Within r2SCAN shifted to the HSE06 gap, Cs2Zr(IO3)6 (space group R-3) is found to have a long-wavelength refractive index of 1.93, an ion-clamped dielectric constant of 3.73, a real part of the complex refractive index at 589 nm of 1.98, a Δn(λ → ∞) of 0.088, a birefringence (λ = 589 nm) of 0.093 and a νd of 26.
Within r2SCAN+rVV10 shifted to the HSE06 gap, C26H38N4NiO4 (space group P-1) is found to have a long-wavelength refractive index of 1.76, an ion-clamped dielectric constant of 3.11, a real part of the complex refractive index at 589 nm of 1.82, a Δn(λ → ∞) of 0.321, a birefringence (λ = 589 nm) of 0.378 and a νd of 16.
Within r2SCAN shifted to the HSE06 gap, LiBaMg2AlSi3O10F2 (space group P1) is found to have a long-wavelength refractive index of 1.59, an ion-clamped dielectric constant of 2.53, a real part of the complex refractive index at 589 nm of 1.60, a Δn(λ → ∞) of 0.012, a birefringence (λ = 589 nm) of 0.013 and a νd of 77.
Within r2SCAN+rVV10 shifted to the HSE06 gap, CdIrBr6 (space group C2/m) is found to have a long-wavelength refractive index of 2.50, an ion-clamped dielectric constant of 6.25, a real part of the complex refractive index at 589 nm of 1.82, a Δn(λ → ∞) of 0.475, a birefringence (λ = 589 nm) of 0.499 and a direct optical absorption onset E_onset at 1 μm⁻¹ of 1.11 eV.